Simulation summary

1. GaTlSeTe in P6̄m2, tin-on-gallium substitution (Sn_Ga), 1 of 8 replaced: revPBE+D3(BJ) calculated largest eigenvalue gap in the neighborhood of the Fermi level 0.377 eV, calculated HOMO-LUMO gap 0.000 eV
2. SnGeSi₄N₈ in Pm, neutral nitrogen vacancy (V_N) (site 1 of 8), 28 atoms per supercell: PBE calculated largest eigenvalue gap in the neighborhood of the Fermi level 0.851 eV, calculated HOMO-LUMO gap 0.016 eV
3. AlInN₂ in R3m, selenium-on-nitrogen substitution (Se_N) (next to 1 Al and 3 In), 1 of 14 replaced: LDA calculated largest eigenvalue gap in the neighborhood of the Fermi level 0.629 eV, calculated HOMO-LUMO gap 0.000 eV [expt.: Al0.5In0.5N (alloy, wurtzite, P63mc): optical gap = 2.56 eV (film, sputtered on sapphire, degenerate n-type 10^20-10^21 cm-3, Burstein-Moss shifted)]
4. Sr₂NCl in R3̄m: PBE calculated largest eigenvalue gap in the neighborhood of the Fermi level 1.939 eV, calculated HOMO-LUMO gap 1.939 eV
5. MnRbCsF₆ in F4̄3m: PBE0 calculated largest eigenvalue gap in the neighborhood of the Fermi level 6.042 eV, calculated HOMO-LUMO gap 6.042 eV, maximum local spin moment 2.511 μB
6. Al₂PbS₄ in Cccm, gallium-on-aluminum substitution (Ga_Al), 1 of 8 replaced: PBEsol calculated largest eigenvalue gap in the neighborhood of the Fermi level 2.597 eV, calculated HOMO-LUMO gap 2.597 eV
7. stannite-type SnCdCu₂Se₄: TPSS calculated largest eigenvalue gap in the neighborhood of the Fermi level 0.494 eV, calculated HOMO-LUMO gap 0.000 eV [expt.: band gap = 0.96 eV (tetragonal)]
8. MoSe₂, isolated sheet: LDA calculated largest eigenvalue gap in the neighborhood of the Fermi level 1.621 eV, calculated HOMO-LUMO gap 1.621 eV
9. SiGeC₂ in P4̄m2, boron-on-carbon substitution (B_C) (next to 4 Si), 1 of 16 replaced: HSE06 calculated largest eigenvalue gap in the neighborhood of the Fermi level 1.444 eV, calculated HOMO-LUMO gap 0.000 eV, net magnetic moment of the simulation cell (spin only) 0.998 μB, maximum local spin moment 0.222 μB
10. InGaAlAs3 in Pmm2, Zn substituting for Al (site 2 of 2), 12.5% Zn: LDA calculated largest eigenvalue gap in the neighborhood of the Fermi level 0.452 eV, calculated HOMO-LUMO gap 0.000 eV
11. Al₃Ga₂As₅ in Cm, neutral antisite arsenic on the gallium sublattice (As_Ga) (site 2 of 2), 30 atoms per supercell: LDA calculated largest eigenvalue gap in the neighborhood of the Fermi level 0.405 eV, calculated HOMO-LUMO gap 0.405 eV
12. Zn₃Cd₄MgO₈ in Pm, gallium-on-cadmium substitution (Ga_Cd) (site 2 of 4), 25% Ga-doped: r²SCAN calculated largest eigenvalue gap in the neighborhood of the Fermi level 0.516 eV, calculated HOMO-LUMO gap 0.000 eV
13. HgCd₃S₄ in Amm2: rSCAN calculated largest eigenvalue gap in the neighborhood of the Fermi level 0.957 eV, calculated HOMO-LUMO gap 0.957 eV
14. Cd₄SSe₂Te in Pm, neutral cadmium self-interstitial (Cdᵢ), -1% biaxial strain in the (001) plane of the ordered structure, 32-atom supercell: vdW-DF-C09 calculated largest eigenvalue gap in the neighborhood of the Fermi level 0.320 eV, calculated HOMO-LUMO gap 0.320 eV
15. Ga₅AlSe₆, neutral antisite selenium on the gallium sublattice (Se_Ga) (site 3 of 3) in a sheet, 36 atoms per supercell: HSE06@PBE calculated largest eigenvalue gap in the neighborhood of the Fermi level 0.928 eV, calculated HOMO-LUMO gap 0.780 eV, net magnetic moment of the simulation cell (spin only) 1 μB, maximum local spin moment 0.220 μB
16. Si in I-43m, neutral Si vacancy (site 4 of 4), 46-atom cell: SCC-DFTB (tight binding) (remark: doubtful) calculated largest eigenvalue gap in the neighborhood of the Fermi level 1.219 eV [expt.: undoped Si (diamond structure, Fd-3m): band gap = 1.1 eV (0 K)]